First-principles data

Calculations on MgCd2Zn3O6 (space group P3m1) (under biaxial strain of -1% in the (0001) plane) with LDA yield a V/N of 12 Å^3/atom. With PBE, we obtain for GaAl2AsSb2 (space group Imm2) a V/N of 28 Å^3/atom. With PBE, we obtain for Y4Pd4InBi (space group P4/m) a density ρ of 8.059 g cm⁻³, an average distance from each atom to its closest neighbor of 2.880 Å, a lattice constant a of 7.751 Å, a cell parameter along the c axis of 3.790 Å and an average nearest-neighbor distance at the 4-coordinate In site of 2.983 Å. With PET-OMat-S (machine-learned potential), we obtain for K2NiF4-type K2CoF4 (space group I4/mmm) a V/N of 16 Å^3/atom. With HSE06@PBE, we obtain for CdZnTe2 (space group P3m1) (-1% uniaxial deformation along [11-20]) a theoretical band gap E_g of 1.3 eV. With SevenNet-l3i5 (machine-learned potential), we obtain for HfGe2SiO8 (space group P3) an E_form of -2.3 eV per atom. Calculations on TeSMoO9 (space group Amm2) with PBE yield a V/N of 19 Å^3/atom. Calculations on gamma-Si3N4 (space group Fd-3m) ([001]–[110] shear strain: +1.8%) with MACE-MPA-0+D3(BJ) (machine-learned potential) yield a strain energy of 2.956 meV per atom and a shear stress τ of 6.292 GPa. Calculations on C5Si (space group P3m1) (+1.5% biaxial strain in (0001), no Poisson relaxation) with r2SCAN yield an effective mass of electrons of 0.42 m0. Calculations on Cd2SeTe (space group P-4m2) (under biaxial strain of -1.6% in the (001) plane) with PBE+SOC yield a V/N of 32 Å^3/atom. With PBE, we obtain for CoSb3 (space group Im-3) (+1.5% uniaxial strain along [111]) a strain energy of 2.019 meV per atom and a uniaxial stress (+ tensile, − compressive) of 1.854 GPa. With HSE06, we obtain for a 2D sheet of GeSSe (same cell size and shape as SnSSe) a theoretical E_g (direct) of 1.481 eV.